Computed values

ωB97M-V//ωB97X-D3(BJ) run on SiClBr + O⁺ dissociation channel of isolated SiOClBr⁺ (remark: not checked against measurements) finished: dissociation energy at 0 K = 8.68 eV
PBEsol run on Mo/Ru(10-10) (single adatom) (remark: the same calculation in r2SCAN+rVV10 missed its lab check on metal adatoms) finished: adatom adsorption energy E_ads (gas-phase atom as zero, negative if bound) = -6.377 eV
r2SCAN ΔSCF on r2SCAN+rVV10 geometries run on clean (0001)-oriented α-Al2O3 surface, Cl atom (bonded to B, and to Al of the surface; one of 2 alike) of intact adsorbed BCl3, coverage 0.73 per nm² (remark: not checked against measurements; at best metastable, as a reacted form is lower; a bond of the surface opens) finished: Cl 2p3/2 binding energy shift relative to Cl bonded to B in gas-phase BCl3 = -1.27 eV, initial-state component of the Cl 2p3/2 binding energy shift with respect to Cl bound to B in gaseous BCl3 = 0.01 eV, final-state component ΔE_final of the Cl 2p3/2 shift from Cl bonded to B in BCl3 gas = -1.28 eV
r2SCAN+rVV10 run on (OH + H)/AlN(10-10) at full coverage (one OH atop each surface Al, one H atop each surface N), band of the antisymmetric Al-N stretch of NH bonded to three Al (mixed with the skeletal bend at NH bonded to three Al; skeletal bend at Al bonded to three N and O; 9 modes per cell), 0.9 nm² cell finished: minimum harmonic wavenumber among the band's modes = 649 cm^-1, highest harmonic frequency in the band = 687 cm^-1
transition-state theory on r2SCAN+rVV10 run on H-covered GaN(0001), with one In atom in the nearest like top site that isn't bonded to the site, reaction H* + H* → H2(g) (recombinative desorption) at two neighbouring top atoms (Ga-H and Ga-H), H on three top atoms in four, 1.05 nm² cell (remark: this method missed its lab check on barriers) finished: log10(k/s⁻¹) at 700 °C = 1.4, log10(k/s⁻¹) at 900 °C = 3.7, log10(k/s⁻¹) at 1100 °C = 5.3
rev-vdW-DF2 run on Pb substituting for B in free-standing single-layer h-BN (remark: depends on the cell's size; not checked against measurements) finished: formation energy when neutral (from fcc Pb and α-B) = 6.66 eV
CCSD(T)//ωB97X-D3(BJ) run on formation of the CO⁺/Ni(CO)(OH2)⁻ ion pair in electron collisions with free Ni(CO)2(OH2) molecules (remark: not checked against measurements; some of this molecule's thresholds have a large triples correction; spin-contaminated) finished: 0 K thermochemical threshold energy = 15.13 eV
rev-vdW-DF2 on r2SCAN+rVV10 geometries run on single Ag atom on freestanding 1H-MoS2 monolayer with one S vacancy in the top S layer (remark: the same calculation in r2SCAN+rVV10 missed its lab check) finished: binding energy at the most stable site, relative to the free atom (positive = bound) = 2.26 eV, ETS − E_free atom for penetration through the sheet = 3.83 eV, ΔE_min (ref. adatom on pristine sheet) = -1.55 eV, energy difference between the penetration transition state and an adatom on the pristine sheet, positive if the transition state is higher = 4.54 eV
HISS run on O vacancy near the interface between amorphous Al2O3 and bixbyite In2O3(001), Al2O3 on top, 0.0 Å into the bixbyite In2O3 from interface 1, total charge +1, reaction: H in the O vacancy → the vacancy + H on a nearby anion (remark: one path at one site in one model; the products have a lower arrangement; not checked against measurements) finished: Ea,rev = 1.33 eV, energy change of the reaction (products minus reactants) = 0.85 eV
r2SCAN run on W at the fcc Ir Σ5 (210)[001] symmetric tilt GB, most stable site, one solute atom per 0.83 nm² finished: shortest W-Ir distance from the solute = 2.59 Å, Bader charge of the W solute = 1.37 e, volume of the Voronoi polyhedron around the W solute = 14.2 Å^3
rev-vdW-DF2 run on pristine Co(0001), ordered monolayer of the carboxylic acid C3H6O2 (R-COOH → RCOO* + ½ H2, R = ethyl), 3.81 molecules per nm², 1 per cell finished: average number of bonds anchoring the adsorbate to the surface = 2 per molecule, average O(molecule)–Co(surface) bond distance = 1.97 Å
r2SCAN+rVV10 run on initially bare Si0.5Ge0.5(100), with buckled dimers (p(2×2)), after adsorbing 0.8 HF per nm², 1.23 nm² cell (remark: one random arrangement of the alloy) finished: pre-modification mean Bader charge of surface Si that becomes bonded to 1 added F = -0.15 e, mean Bader charge of surface Si bonded to 1 added F, after modification = 0.87 e, mean bond length before surface modification of the Si–Ge and Si–Si backbonds that stay unbroken (surface Si that binds 1 of the added F atoms) = 2.370 Å, mean interatomic distance along the retained back-bonds between surface Si bound to 1 newly introduced F and its Ge and Si neighbours, following modification = 2.396 Å
r2SCAN on HSE06 geometries run on β-Si3N4 (P63/m), C on Si's site next to P on Si's site, charge 0, spin 1/2, about C1 symmetry finished: summed spin population Σρ(C) = 0.66 electrons, summed spin population Σρ(N) = 0.18 electrons, summed spin population Σρ(P) = 0.01 electrons, summed spin population Σρ(Si) = 0.15 electrons
r2SCAN + T-matrix and Boltzmann transport run on GaAs (gallium monoarsenide), Ti atom occupying a Ga lattice site, charge +1, no free-carrier scattering, 1e20 defects/cm³ (remark: this method missed its lab check on dopants that give free carriers; the defect's scattering is probably a little low) finished: mean phonon scattering rate at 0.5 THz due solely to defect-induced IFC changes = 0.050 ns⁻¹, mean phonon scattering rate at 1 THz due solely to defect-induced IFC changes = 1.0 ns⁻¹, mean phonon scattering rate at 1.5 THz due solely to defect-induced IFC changes = 7.9 ns⁻¹, mean phonon scattering rate at 2 THz due solely to defect-induced IFC changes = 37 ns⁻¹, mean phonon scattering rate at 3 THz due solely to defect-induced IFC changes = 36 ns⁻¹, mean phonon scattering rate at 4 THz due solely to defect-induced IFC changes = 6.1 ns⁻¹
HSE06-D3(BJ)//r2SCAN+rVV10 with a CCSD(T) cluster correction run on Si(111) surface with each topmost Si atom bonded to one H atom, etch step (*Si)GeH2(OH) → *SiH + GeH(OH)(g) (GeH(OH) leaving), 1.15 nm² cell (remark: not checked against measurements) finished: reaction energy (to the adsorbed products, before desorption) = 1.11 eV
LC-ωPBE-D3(BJ)/SMD//B3LYP-D4 run on aqueous-phase hydrolysis of the Ge-Si linkage by water in the GeHF2-SiH3 cluster representing SiGe, 3 further explicit waters, in pure water, associative path (remark: this method missed its lab check; ωB97M-V's barriers for Ge and SiGe are far above those from measured etch rates) finished: ΔG‡(25 °C, largest rise from reactants or any earlier minimum) = 172.8 kJ mol⁻¹, log₁₀(k_TST/s⁻¹) per bond (pure H₂O, 25 °C) = -17.5
HSE06 run on GaP (gallium monophosphide), In atom occupying a Ga lattice site, neutral finished: isotropic on-site force constant of In = 10.9 eV/Å²
HISS run on H interstitial in an amorphous Ga-Zn mixed oxide (Ga:Zn = 1:1 by moles of metal), 162-atom sample no. 7 (remark: a learned potential made the glass; not checked against measurements) finished: position of the (+1/-1) defect level below the bottom of the conduction band (energetically most favourable site for each charge, hydride centres only at -1) = 0.15 eV, thermodynamic (+1/-1) level measured downwards from the conduction band minimum, with the site optimized separately for each charge state = 0.15 eV
r2SCAN run on amorphous indium gallium zinc oxide with an atomic ratio of In:Ga:Zn = 1:3:6, Zn atom (bonded to 5 O; 3.30 Å from the defect) at an O vacancy holding two H (charge +2; as one H on metal and a hydroxyl; the missing O was bonded to 1 In, 1 Ga and 1 Zn; nearest metals Ga at 2.1 Å, Zn at 2.5 Å, In at 2.7 Å, Zn at 3.3 Å and Ga at 3.5 Å) (remark: not checked against measurements; a learned potential made the glass; without the cell's charged background, about 0.2 eV higher per unit of positive charge; with the core hole its sign may differ) finished: Zn 1s BE shift (initial state only) vs. mean Zn BE of the defect-free film = 0.01 eV, initial-state Zn 1s core-level binding energy shift relative to the same atom in the defect-free structure = -0.09 eV
PBE0-D3(BJ)//ωB97X-D3(BJ) run on the gas-phase protolysis Ga(C2H5)3 + HCOOH → Ga(C2H5)2(HCOO) + C2H6 finished: ΔHr(T = 298 K) = -159.5 kJ mol⁻¹
r2SCAN+rVV10 run on alpha-cristobalite SiO2 (101) surface, single silanol coverage 4.9 /nm², reaction O-H* + Si(nPr)Cl3 → O-SiCl3* + C3H8 (first ligand exchange), 1.63 nm² cell (remark: this method missed its lab check on barriers) finished: energy barrier measured from the adsorbed state = 1.93 eV, ΔETS with reactants at infinite separation as reference = 1.34 eV, barrier for the back reaction of the adsorbed products = 2.93 eV, energetic span δE, max(Ej − Ei) with state j after state i, desorption included = 1.93 eV
RPBE on rescaled r2SCAN geometries run on Al3Sc (scandium trialuminide) (No. 221), freestanding 0.72-nm-thick (110)-oriented thin film, 5 atomic layers, both faces Al-terminated, with 4.2 N atoms/nm² adsorbed in an ordered layer on the top face, 300 K, current along [1-10] (remark: not checked against measurements) finished: ballistic conductance divided by width (Gb/W) = 3.89 G₀/nm, ballistic Landauer conductance per cross-sectional area G/A = 0.412 ×10¹⁵ S/m², per-area ballistic conductance ratio (G/A)/(G/A)_bulk = 0.733, conductivity ratio σ/σ_bulk assuming equal, constant relaxation times = 0.350, ballistic conductance relative to the clean film along the same crystal direction = 0.627
ωB97M-V//ωB97X-D3(BJ) run on the gas-phase dissociative ionization e⁻ + MoO2ClI → MoOClI⁺ + O + 2 e⁻ (remark: not checked against measurements) finished: 0 K thermochemical threshold energy = 14.78 eV
rev-vdW-DF2 on r2SCAN+rVV10 geometries run on amorphous SiOCN network in which 11% of the atoms are hydrogen (simulation cell Si40O40N18C10H14), one NO molecule (remark: not checked against measurements; the glass is a bond-switching model; the search can miss sites where the gas takes an electron or reacts; in some cells the top is approximate, as no saddle converged, or the gas only turns or shifts at the saddle) finished: median activation energy of permeability for 5 model cells (peak of the lowest-barrier path across the glass, gas-phase reference) = 0.53 eV, median Ea for diffusion (highest transition state on the easiest route through the glass vs. the most stable site, n = 5 cells) = 0.90 eV